We ran r²SCAN on an In atom (bonded to 5 O; 3.50 Å from the defect) at interstitial H (charge -1; as H on metal; nearest metals Zn at 1.7 Å, Zn at 1.8 Å, Zn at 1.9 Å, Ga at 3.5 Å and In at 3.5 Å) in amorphous In-Ga-Zn oxide (In:Ga:Zn = 2:1:3) (remark: not checked against measurements; a learned potential made the glass; usually not the lowest form at this charge; includes a lasting rearrangement of the glass; without the cell's charged background, about 0.2 eV higher per unit of positive charge; with the core hole its sign may differ) and found that its initial-state In 1s core-level binding energy shift relative to the In average in the defect-free film is -0.01 eV and its initial-state ΔBE(In 1s) vs. the same atom without the defect is 0.10 eV.
When Cd migration by the vacancy mechanism in Ti2AlC (P63/mmc) (on Al's site, paired with a vacancy of Al) is calculated with r²SCAN, the local magnetic moment on Cd in the transition state is 0 μ_B, the transition-state relaxation volume is 6.3 Å^3, the d_min(Cd-Ti) at the TS is 2.91 angstrom and the d_min(Cd-Al) at the TS is 3.00 angstrom.
We ran HSE06 ΔSCF on a Ge atom (bonded to 1 O at 1.76 Å and 3 Ge at 2.52 to 2.67 Å; 1.4 Å from the defect's centre; 1.4 Å into the Ge from the interface) at an O vacancy (charge 0; 0.9 Å into the Ge from the interface) in a stack of GeO2 on Ge(001) (remark: atoms' shifts narrowly missed their lab check; one small model of the interface) and found that its ΔEB(Ge 2p) relative to the same atom in the defect-free system is -0.31 eV.
We ran PBEsol (partly with r²SCAN force constants) + T-matrix and Boltzmann transport on Si on Zr's site in monoclinic ZrO2 (P21/c) (neutral, Si relaxed off the site, 1e20 defects/cm³, averaged over directions) (remark: the same calculation in r2SCAN missed its lab check; the host's anharmonic force constants fit less well than usual) and found that its phonon heat conductivity at a temperature of 200 K is 11.8 W m-1 K-1, its phonon heat conductivity at a temperature of 400 K is 6.62 W m-1 K-1 and its phonon heat conductivity at a temperature of 600 K is 4.82 W m-1 K-1.
When the aqueous conversion of [Hg(C2H4NO2)(OH)(H2O)] (distorted seesaw, singlet, ligand bound by 1 amine N and 1 carboxyl O) to [Hg(C2H4NO2)(OH)(H2O)2] (seesaw, singlet, ligand bound by 1 amine N) (balanced by liquid water; ligand, in any protonation state: glycinate) is calculated with r²SCAN-D4/SMD//B3LYP-D4 with no outer waters (remark: not checked against measurements), the standard free energy change ΔG° at 25 °C is 18.0 kJ mol⁻¹.
We ran r²SCAN+rVV10 on the reaction O-ZrI3* + H2O → O-ZrI2(OH)* + HI (co-reactant's ligand exchange; following O-H* + ZrI4 → O-ZrI3* + HI; the grafted Zr is bonded to one O and one OH of the surface) on hydroxylated α-cristobalite SiO2(101) (single silanols, 4.9 OH/nm²) (1.63 nm² surface cell) and found that its post-reaction HOMO level of the slab relative to E_vac (any gaseous by-product removed) is -6.87 eV, its vacuum-referenced LUMO level of the slab after the step and desorption of any gaseous product is -3.46 eV and its Δμ⊥ per cell after the step vs. the surface before it (positive outward, any gas product removed) is 0.19 e Å.
When the reaction Hf(CH3O)(MeCp)2(CH3)* → Hf(CH3O)(MeCp)2* + CH3* on Si-terminated HfSi(210) (axes b < c < a) is calculated with RPBE//rev-vdW-DF2, the ETS relative to the gas-phase reactant is 0.98 eV.
When a Ga vacancy near the interface of Si3N4 on the polar faces of Al0.25Ga0.75N (Al0.25Ga0.75N side of interface 2, the N-face (000-1) of Al0.25Ga0.75N facing Si3N4, 3.9 Å in, 4 N neighbours) is calculated with TASK (remark: one site in one model; a metastable level in HSE06; the defect moves or rebonds away from this site; the same calculation in HSE06 missed its lab check), the ε(+3/+2) − E_VBM, Al0.25Ga0.75N is 0.69 eV.
When a free-standing (101) film of 8 cation layers cut from polar orthorhombic (Pca21) HfO2 (polar axis c, with 3 H2O taken up on each face per 36 Å² cell) is calculated with PBEsol on r²SCAN+rVV10 geometries (remark: not checked against measurements; includes the effect of the field from its faces' net charge; it may have no barrier to the lower form; only metastable), the surface excess energy per unit area relative to the parent crystal and gaseous H2O at 0 K, averaged over both sides is -0.026 J/m² and the formation energy relative to monoclinic P21/c bulk and gas-phase H2O at 0 K is 52.5 meV per cation.
When ZnO (space group P6_3mc) doped with 5.9×10²⁰ cm⁻³ of Mn replacing 1.39% of the Zn atoms (periodic dopants in charge state q = 0, undoped lattice parameters from r2SCAN, w/o SOC) is calculated with TASK on r²SCAN geometries (remark: not checked against measurements), the calculated centroid of the majority-spin Mn d-derived in-gap level, measured from the valence band maximum is 0.62 eV, the calculated bottom of the majority-spin Mn d level in the gap, above the valence band edge is 0.60 eV, the calculated highest energy of the majority-spin Mn d-like gap state above the top of the valence band is 0.65 eV, the occupation of the in-gap Mn d level in the majority-spin channel is 100 % and the Mn contribution to the Mn d level within the band gap, majority-spin channel is 60 %.
We ran TASK on r²SCAN geometries on GaN (space group P63mc) doped with 2.7×10²¹ cm⁻³ Hg (6.25% of the Ga sublattice) (periodic dopants in charge state q = 0, undoped lattice parameters from r2SCAN, w/o SOC) (remark: not checked against measurements) and found that its calculated host Eg without dopants is 2.987 eV.
When the aqueous cleavage of the Si-C bond of Si(OH)2-CH2 in the ring Si(OH)2CH2(SiH2CH2)2 (a cluster model of SiC or SiCO) by HF (3 further explicit waters, etchant at 1 mol/L, an alternative to the lowest path found, dissociative path) is calculated with PBE0-D3(BJ)/SMD//B3LYP-D4 (remark: this method missed its lab check), the maximum Gibbs energy rise from the reactants or any minimum to a later transition state at 25 °C is 174.7 kJ mol⁻¹.